Calculated properties

NbV2 (Fd-3m), Ti substituting for Nb, 1 in 8 by optB88-vdW (remark: doubtful: it includes the strain energy of another functional's geometry) → substitution energy 0.3 eV
RbScCr2O8 (C2/m, monoclinic), neutral Li interstitial defect, 36-atom cell by DD-RSH-CAM → calculated gap between the highest occupied and lowest unoccupied levels 5.374 eV, net spin magnetic moment per cell 1 μB, maximum site-projected spin moment 1.036 μB
Ti3TaW4 (Cmm2, orthorhombic) by PBEsol → θD from the mean sound velocity 304.6 K
HfNb2VO8 (Cmmm), P substituting for O (next to 1 Hf and 2 Nb), 1 in 16 by r²SCAN+rVV10 → near-Fermi-level density of states (DOS, window half-width ≈ 0.4 eV) 0.234 states/eV per atom, spin polarization P close to the Fermi level 76.87 %, net spin magnetic moment per cell 4.995 μB, maximum site-projected spin moment 1.889 μB
HfZr2Se3S3 (Cm, monoclinic) by r²SCAN+D3(BJ) → hole effective mass (harmonic mean over directions) 0.310 m_e
HgSb2 (P-3m1, trigonal), neutral Hg vacancy, 27-atom cell, Sb-rich by r²SCAN → formation enthalpy 0.2 eV
γ′-Ni3Al (Pm-3m), Pb substituting for Ni, 1 in 24 by r²SCAN → near-Fermi-level density of states (DOS, window half-width ≈ 0.4 eV) 0.617 states/eV per atom, spin polarization P close to the Fermi level -37.58 %, net spin magnetic moment per cell 4.053 μB, maximum site-projected spin moment 0.378 μB
ScZrPSe (R3m, rhombohedral), neutral Se interstitial, 52-atom cell by r²SCAN → largest host-atom relaxation distance 0.571 angstrom
calcium carbonate (CaCO3) (P-1, triclinic), (001) face, 18.7 Å film by PBEsol → calculated Eg 4.5 eV
In2AlP3 (110) surface (Cmc21, orthorhombic), 4.0 Å film by PBEsol → VBM depth below vacuum 5.7 eV
Ti4NbCN4 (R3m, rhombohedral), neutral Nb vacancy, 40-atom cell by PBEsol → near-Fermi-level density of states (DOS, window half-width ≈ 0.4 eV) 0.345 states/eV per atom
Ir4Rh5Ni (P4/mmm, tetragonal) by PBEsol+DMFT → largest screened d-shell local moment in the paramagnetic phase 0.270 μB, maximum instantaneous local moment of a d shell 1.303 μB, mass enhancement factor 1.242
NbPd2Al3 (P4/mmm, tetragonal) by LDA (remark: doubtful: it includes the strain energy of another functional's geometry) → E_f -0.7 eV atom⁻¹
CaCuZnAl (R3m, rhombohedral), neutral Al vacancy, 32-atom cell, from the pure elements by PBEsol → formation enthalpy 1.8 eV
Pd4Zn2SnGe (P4/mmm, tetragonal), substitutional Cd impurity at the Zn site (8-fold site), 1 in 8 by LDA (remark: doubtful: it includes the strain energy of another functional's geometry) → substitution energy 0.5 eV
ScZr2Zn5 (I4/mmm, tetragonal) by r²SCAN → length of lattice vector a 4.470 angstrom, c-axis length 13.63 angstrom, D_calc 6.759 g/cm3, nearest-neighbor distance averaged over all atoms 2.750 angstrom, minimum interatomic distance 2.730 angstrom